At the r2SCAN level, Cu24AsSe9S2 [P1] shows an atomic volume of 16.4 Å3/atom.

At the r2SCAN level, the (112) surface of Cu2ZnSiO4 [I-42d] (remark: may be polar) shows a surface energy of 0.98 J m-2.

According to r2SCAN, the (100) surface plane of C15 ScAl2 [Fd-3m] has a workfunction of 3.62 eV.

At the r2SCAN+rVV10 level, orthorhombic Ba3Sr2(BO3)3Br [C2221] shows an incompressibility of 72 GPa.

At the r2SCAN level, Cr8Se13 [P-1] shows an enthalpy of formation of -0.78 eV per atom.

According to r2SCAN, ZrAl2 [I41/amd] has a net magnetic moment μ of 0.00 μ_B/atom.

According to r2SCAN, monoclinic MgWO4·H2O [C2/c] has an incompressibility of 36 GPa.

At the r2SCAN level, tetragonal Pa3Pt [P42/mcm] shows a theoretical density of 15.83 g/cm^3, a crystal binding energy relative to isolated atoms of 6.40 eV per atom and a total density of states (TDOS) at E_F of 1.772 per eV per atom.

According to r2SCAN, trigonal ThAg2As2 [P-3m1] has a shear elastic modulus of 34.3 GPa and an E-modulus of 91 GPa.

At the r2SCAN+U level, orthorhombic PtTi5O12 [Pnc2] shows an atomic volume of 10.3 Å3/atom.

At the the study of a defect (r2SCAN+rVV10, against HSE06's band edges) level, interstitial H in PbCd7Be8Te16 [P-4] shows a ΔH_f of the defect at E_F = E_VBM + E_g/2 in its most favorable growth limit of 0.67 eV.

At the r2SCAN level, cubic MnOs [Pm-3m] shows an enthalpy of formation of -0.05 eV per atom.

At the r2SCAN level, orthorhombic NaBiS2 [Ccc2] shows an incompressibility of 39 GPa.

According to r2SCAN+rVV10, monoclinic Cs2PbC14Bi6 [Pm] has an energy above the lowest-energy combination of other phases of 48 meV atom⁻¹ and a total density of states (TDOS) at E_F of 0.12 per eV per atom.

According to r2SCAN, tetragonal TaVO4 [I41md] has a theoretical density of 7.42 g/cm^3, an energy above the lowest-energy combination of other phases of -35 meV atom⁻¹ and a crystal binding energy relative to isolated atoms of 6.94 eV per atom.

According to r2SCAN+rVV10, orthorhombic LiGeB6 [Cmce] has an enthalpy of formation of -0.19 eV per atom.

At the r2SCAN+U level, CuAl3O6 [R-3] (remark: the magnetic order is undecided) shows a net magnetic moment μ of 0.20 μ_B/atom.

According to r2SCAN+rVV10, trigonal Li9Sr2Cu19 [P-3m1] has a shear elastic modulus of 24 GPa and an E-modulus of 59 GPa.

According to r2SCAN, rock salt TiC has an enthalpy of formation of -0.98 eV per atom. Experimentally, it has a formation enthalpy of -183.4 kJ/mol (298 K).

At the r2SCAN+rVV10 level, cubic Rh2ZnIn [Fm-3m] shows an enthalpy of formation of -0.51 eV per atom.

According to r2SCAN, tetragonal MoNi4Cu2Pb [I-4m2] has an enthalpy of formation of 0.05 eV per atom.

At the RPBE level, the (102) surface plane of tetragonal AgCuCdGaS4 [I-4] (slab: large) shows a *COOH adsorption energy ΔE from RPBE of -0.77 eV, a *HCOO adsorption energy ΔE from RPBE of -0.37 eV and a RPBE adsorption energy difference (COOH minus HCOO) of -0.40 eV.

At the r2SCAN level, hexagonal BaCuH [P63/mmc] shows a theoretical density of 4.97 g/cm^3, an energy above the lowest-energy combination of other phases of 104 meV atom⁻¹, a crystal binding energy relative to isolated atoms of 2.99 eV per atom and a total density of states (TDOS) at E_F of 0.63 per eV per atom.

At the r2SCAN level, triclinic CaAlCrO4 [P-1] shows a theoretical density of 4.02 g/cm^3, an energy above the lowest-energy combination of other phases of 22 meV atom⁻¹ and a crystal binding energy relative to isolated atoms of 5.94 eV per atom.